{"formula": "gaseous N2F4", "case": "name: tetrafluorohydrazine", "xc": "ωB97X-D3(BJ)", "Hirshfeld (stockholder) charge of each F atom [e]": -0.03, "Hirshfeld (stockholder) charge of each N atom [e]": 0.08}
{"formula": "(CH3)3CNH2_ads on ruthenium (0001)", "xc": "rev-vdW-DF2", "remark": "this method missed its lab check on binding energies", "harmonic Gibbs free energy of adsorption at 10 Pa and 200 °C [eV]": -0.14, "harmonic Gibbs free energy of adsorption at 10 Pa and 300 °C [eV]": 0.12, "harmonic Gibbs free energy of adsorption at 10 Pa and 400 °C [eV]": 0.37}
{"formula": "Ge(100)-(2×1) with two H per dimer, one on each dimer atom", "case": "reaction Ge-H* + SiH2Cl2 → Ge-SiH2Cl* + HCl, 1.28 nm² cell, gas at 10 Pa", "xc": "transition-state theory on HSE06-D3(BJ)//r2SCAN+rVV10", "remark": "r2SCAN+rVV10 missed its lab check on sticking probabilities; with estimated vibrations", "lg(k/s⁻¹) for the reaction starting from the adsorbed state, 250 °C": -3.4}
{"formula": "low-density amorphous InGaZnO4 (5.53 g/cm³)", "case": "O atom (neighbours Ga at 1.85 Å (which has 4 O), In at 2.07 Å (4 O), In at 2.16 Å (5 O); 2.84 Å from the defect) at an O vacancy (charge +2; the missing O was bonded to 1 In, 1 Ga and 1 Zn; nearest metals Ga at 1.8 Å, Zn at 1.8 Å, In at 2.2 Å, Zn at 2.8 Å and Zn at 3.3 Å), 1 eV broadening, energy scale calibrated to ZnO's measured peak", "xc": "r2SCAN with half a core hole", "remark": "not checked against measurements; a learned potential made the glass", "peak absorption cross section at the oxygen K edge (1st peak out of 4) [Mb]": 0.86, "O K-edge absorption cross section at the 2nd of 4 peaks [Mb]": 1.06, "O K-edge absorption cross section at the 3rd of 4 peaks [Mb]": 0.65, "O K-edge XAS peak cross-section (peak 4 of 4) [Mb]": 0.52}
{"formula": "reaction of aqueous HF with Ge(SiH3)(OH)2-H (a cluster model of SiGe) that breaks the Ge-H bond", "case": "3 further explicit waters, etchant at 1 mol/L, direct path with no adduct", "xc": "ωB97M-V/C-PCM//B3LYP-D4", "remark": "this method missed its lab check; the change with temperature is unreliable; a lower path may exist; ωB97M-V's barriers for Ge and SiGe are far above those from measured etch rates", "log10 of the Eyring rate constant per bond (s⁻¹) at 80 °C and 1 M etchant": -5.0}
{"formula": "Sb_i in amorphous Al2O3", "case": "Fermi level at mid-gap", "xc": "DD-PBE0 on r2SCAN geometries", "remark": "not checked against measurements; a learned potential made the glass", "ground-state charge state [e]": 1}
{"formula": "HfAg", "sg": "P4/nmm", "case": "r2SCAN structure", "xc": "HSE06 + Boltzmann transport with a constant mean free path", "remark": "not checked against measurements", "transverse Lorentz-force magnetoresistance Δρ/ρ (mean over three axes, B × MFP = 100 T nm) [%]": 0.81, "transverse Lorentz-force magnetoresistance Δρ/ρ (mean over three axes, B × MFP = 1000 T nm) [%]": 24, "relative resistivity change from orbital motion in a longitudinal magnetic field, averaged over three axes at Bℓ = 100 T nm [%]": 0.31, "relative resistivity change from orbital motion in a longitudinal magnetic field, averaged over three axes at Bℓ = 1000 T nm [%]": 8.2}
{"formula": "a-SiO2 (4.1 OH/nm²)", "case": "reaction [CHO2]* + HfCp(NMe2)3 → NMe2* + [CHO2]Hf(C5H5)(NMe2)2 (HfCp(NMe2)3 = (cyclopentadienyl)tris(dimethylamido)hafnium) at a full inhibitor layer of HCOOH (bound by HCOOH + OH* → CHO2* + H2O; 4.1 per nm²), less one molecule per cell,, 1.45 nm² cell, gas at 10 Pa", "xc": "transition-state theory on ωB97M-V//r2SCAN+rVV10", "remark": "not checked against measurements; from a constrained structure, not a true saddle; one patch of a glass that a learned potential made; the slab has a lower form; with estimated vibrations", "lg(k/s⁻¹) for the reaction starting from the adsorbed state, 250 °C": 3.4}
{"formula": "bare Cu(111) slab", "case": "reaction [C6H5S]* + HfCp(NMe2)3 → NMe2* + [C6H5S]Hf(C5H5)(NMe2)2 (HfCp(NMe2)3 = (cyclopentadienyl)tris(dimethylamido)hafnium) at a full inhibitor layer of benzenethiol (bound by PhSH → C6H5S* + ½ H2; 5.4 per nm²), less one molecule per cell,, 1.48 nm² cell", "xc": "r2SCAN+rVV10", "remark": "not checked against measurements; a higher saddle may lie on the way; a surface atom is drawn up, over an unknown barrier; an inhibitor lifts off the surface, over an unknown barrier; from a constrained structure, not a true saddle", "apparent activation energy relative to the separated reactants [eV]": 1.57, "reaction barrier from the adsorbed state [eV]": 2.26}
{"formula": "H-terminated Si(110) (apart from the reaction site)", "case": "band of the Si-H stretch of SiH bonded to three Si (one mode per cell) at the reacting site after the step NH3(g) → NH2* + H* (at two bonded surface atoms (bare Si and bare Si)), 1.3 nm² cell", "xc": "DFT (PBEsol)", "remark": "the product may have lower forms", "mean length of the bonds involved in the stretch [Å]": 1.509}
{"formula": "bare Al(111)", "case": "C atom (bonded to 3 H and N; one of 8 alike) of intact adsorbed Hf(NMe2)4, coverage 0.91 per nm²", "xc": "PBEsol ΔSCF on r2SCAN+rVV10 geometries", "remark": "not checked against measurements; the hole is probably overscreened in this small cell", "binding-energy shift ΔE_B of the C 1s level from that of C bound to 3 H and N in gaseous Hf[N(CH3)2]4 after addition of the adsorbate-free surface's work function φ [eV]": -1.11}
{"formula": "AlCp adsorbed on Al/Rh-terminated RhAl(110)", "xc": "r2SCAN+rVV10//rev-vdW-DF2", "remark": "the same calculation in rev-vdW-DF2 missed its lab check on binding energies", "harmonic Gibbs free energy of adsorption at 10 Pa and 200 °C [eV]": -2.35, "harmonic Gibbs free energy of adsorption at 10 Pa and 300 °C [eV]": -2.10, "harmonic Gibbs free energy of adsorption at 10 Pa and 400 °C [eV]": -1.86}
{"formula": "W", "sg": "Im-3m", "case": "He_{i} migration, under 1 bar of He, as if the solution stayed dilute and no compound formed", "xc": "PBEsol + harmonic transition-state theory on rescaled r2SCAN geometries and vibrations", "remark": "not checked against measurements; rough, as the barrier is comparable to kT", "common logarithm of the permeability coefficient in atoms per metre per second at 100 °C": -68.4, "common logarithm of the permeability coefficient in atoms per metre per second at 400 °C": -30.7, "common logarithm of the permeability coefficient in atoms per metre per second at 800 °C": -13.2}
{"formula": "the reaction TiN* → Ti* + N* on N/Ti-terminated TiN(100)", "xc": "RPBE//rev-vdW-DF2", "activation energy from the adsorbed reactant [eV]": 3.23}
{"formula": "porous organosilicate glass (SiCOH) with two methyl groups to three Si (modelled as Si27C18O45H54)", "case": "one He atom, at one cell's lowest site, centred 2.83 Å from the nearest atom of the undisturbed glass, closest contact He to H 2.83 Å, at rest", "xc": "r2SCAN+rVV10", "remark": "the glass is a bond-switching model", "harmonic wavenumber ν̃ of the highest-frequency guest mode in a rigid glass matrix [1/cm]": 120, "2nd highest harmonic frequency of the guest (host atoms fixed) [1/cm]": 100, "ω_harm of the guest (3rd highest mode, fixed host) [1/cm]": 60}
{"formula": "PdAl", "sg": "P213", "case": "missing aluminum atom", "xc": "PBEsol + dilute-defect thermodynamics", "remark": "not checked against measurements", "effective defect formation energy in the stoichiometric compound at low temperature [eV]": 1.97}
{"formula": "aqueous conversion of [Hf(C3H6NO2)(OH)3(H2O)] (distorted octahedral, singlet, ligand bound by 1 amine N and 1 carboxyl O) to [Hf(C3H7NO2)(OH)4] (trigonal bipyramidal, singlet, ligand bound by 1 carboxyl O, protonated at amine N)", "case": "balanced by liquid water; ligand, in any protonation state: β-alaninate", "xc": "PBE0-D3(BJ)/SMD//B3LYP-D4 with no outer waters", "remark": "not checked against measurements", "change in standard Gibbs free energy at 25 °C [kJ/mol]": 16.2}
{"formula": "TiSi2", "sg": "Fddd", "case": "self-supporting film (orientation (001), thickness 0.64 nm), with a the shortest axis and c the longest, 3 atomic layers, with 5.1 Cl atoms/nm² adsorbed in an ordered layer on the top face", "xc": "PBEsol on rescaled r2SCAN geometries", "remark": "not checked against measurements", "surface binding energy per adsorbed Cl atom with respect to ½ Cl2 (negative if favourable, not ZPE-corrected) [eV]": -2.52}
{"formula": "beta-Si3N4", "case": "hydrogen at an interstitial site, charge -1, no free-carrier scattering, 1e20 defects/cm³", "xc": "HSE06 (partly with r2SCAN force constants) + T-matrix and Boltzmann transport", "remark": "the same calculation in r2SCAN missed its lab check on dopants that give free carriers; the defect's scattering is probably a little low; this method makes the pure crystal's conductivity far too high", "avg. phonon-defect scattering rate (ΔIFC only, f = 2 THz) [ns⁻¹]": 0.30, "avg. phonon-defect scattering rate (ΔIFC only, f = 3 THz) [ns⁻¹]": 2.9, "avg. phonon-defect scattering rate (ΔIFC only, f = 4 THz) [ns⁻¹]": 4.6, "avg. phonon-defect scattering rate (ΔIFC only, f = 6 THz) [ns⁻¹]": 34, "avg. phonon-defect scattering rate (ΔIFC only, f = 8 THz) [ns⁻¹]": 65, "avg. phonon-defect scattering rate (ΔIFC only, f = 12 THz) [ns⁻¹]": 79}
{"formula": "gas-phase reaction Ge(NMe2)2(OiPr)2 → Ge(NMe2)(OiPr)2 + NMe2", "xc": "PBE0-D3(BJ)", "Ge-N bond length to the leaving ligand in the reactant [Å]": 1.801, "cumulative Wiberg-Mayer bond order of the leaving ligand to the remaining fragment": 0.87, "relaxed force constant of the bond that breaks [N/m]": 368, "Bader charge of the leaving ligand in the reactant [e]": -0.52, "vertical electronic dissociation energy (unrelaxed fragments) [kJ/mol]": 334}
{"formula": "cyclo[C(CH2CH3)(SiH2)CHCHCHCH]* -> cyclo[C(CH2CH3)(SiH)CHCHCHCH]* + H* on Si-terminated NiSi2(111)", "xc": "optB88-vdW//rev-vdW-DF2", "remark": "the same calculation in rev-vdW-DF2 missed its lab check", "activation energy from the adsorbed reactant [eV]": 0.51}
{"formula": "an extra Ir atom in amorphous Ta50N32O18", "case": "relaxed from the largest voids, mean over sites", "xc": "r2SCAN meta-GGA", "remark": "a learned potential made the glass", "Bader effective charge of Ir at the easiest hop's saddle, positive for electron loss [e]": -1.14, "V_Bader(Ir) at the lowest-barrier saddle point [Å³]": 23.3, "magnetic moment on Ir at the transition state for the lowest-energy-barrier hop [Bohr magnetons]": 0.0, "closest-atom distance from Ir at the transition state of the lowest-barrier diffusion hop [Å]": 2.22}
{"formula": "bare Pt(111) versus amorphous HfO2 with 6.7 OH per nm²", "case": "initial uptake of tetrakis(dimethylamido)hafnium after the inhibitor butanethiol (100 Pa; a layer with a one-molecule gap in each cell wherever it stays), precursor at 10 Pa", "xc": "transition-state theory on r2SCAN+rVV10 (no better than guessing on published processes)", "remark": "this method missed its lab check on sticking probabilities; first steps on ideal surfaces, not a film's selectivity; one patch of a glass that a learned potential made; this approach missed its lab check on selectivity; uptake on HfO2 is rough; uptake on Pt(111) is rough", "orders of magnitude by which uptake on Pt(111) is faster than on HfO2 at 150 °C": -21.5, "orders of magnitude by which uptake on Pt(111) is faster than on HfO2 at 250 °C": -19.1}
{"formula": "gas-phase dissociation SnH2(NCMe)⁻ (in loosely held pieces) → SnH(NCMe)⁻ (as loosely held pieces) + H", "case": "NCMe: acetonitrile", "xc": "ωB97M-V//ωB97X-D3(BJ)", "remark": "not checked against measurements", "ΔE of dissociation at 0 K [eV]": 2.68}